First-principles data

| compound | symmetry | functional | result |
|---|---|---|---|
| hexagonal Hf₂InN | P6₃/mmc | r2SCAN+rVV10 | formation energy from the elements -1.2 eV/atom |
| rhombohedral Na₄SrP₂ | R-3m | r2SCAN+rVV10 | crystallographic density Dx 2.44 g/cm3; E_compound − E_competing phases 40 meV per atom; cohesive energy of the solid 2.59 eV/atom |
| trigonal SnAsI | P3m1 | DFT-HSE06 | computed smallest direct band-gap energy Eg,dir 1.32 eV |
| LaV2B6 | Immm | DFT-r2SCAN | volume per atom 10 Å³ per atom |
| rhombohedral Na₃La₃Sn₂S₈ | R3m | r2SCAN, averaged at 300 K | average effective mass of holes 0.28 mₑ |
| trigonal Sr₂C₆P | P-3m1 | r2SCAN+rVV10 | intermediate-to-maximum principal plasma frequency ratio 1 |
| HfAu3 | Pmmn | DFT-r2SCAN | crystallographic density Dx 17.77 g/cm3; E_compound − E_competing phases -11 meV per atom; cohesive energy of the solid 4.66 eV/atom; N(EF) 0.41 per eV per atom |
| Li4BaBi2Te | P4/mmm | r2SCAN+rVV10 | highest ²⁰⁹Bi NQR frequency 183.22 MHz |
| Li2ZnSiTe4 | I-42m | DFT-r2SCAN | volume per atom 29 Å³ per atom |
| monoclinic Ga₂TeS₂ | Cc | r2SCAN+rVV10 | magnetic moment per atom 0.0 μB per atom |
| cubic SiP₂ | - | DFT-r2SCAN | magnetic moment per atom 0.0 μB per atom |
| double perovskite Ba₂YSbO₆ | Fm-3m | DD-r2SCANH with spin-orbit coupling | computed E_gap 7.1 eV |
| cubic Rb₃TlCl₄ | Im-3m | r2SCAN+rVV10 | computed smallest direct band-gap energy Eg,dir 4.38 eV |
| perovskite SrTaO2N | I4/mcm | a calculation of effective masses (r2SCAN on HSE06's structure, without spin-orbit coupling) | average effective mass of holes 0.40 mₑ; DOS effective mass of electrons mde 0.95 mₑ; minimum directional electron effective mass 0.38 mₑ; electron effective mass in the heaviest direction 1.28 mₑ; energy separation to the next conduction band at the CBM 0.11 eV; hole DOS mass 0.87 mₑ |
| tetragonal Na₅Sb₄ | I4/mmm | r2SCAN+rVV10 | volume per atom 26 Å³ per atom |
| monoclinic Cd₂Cl₃ | C2/m | r2SCAN+rVV10 | crystallographic density Dx 4.21 g/cm3; E_compound − E_competing phases 36 meV per atom; cohesive energy of the solid 2.57 eV/atom |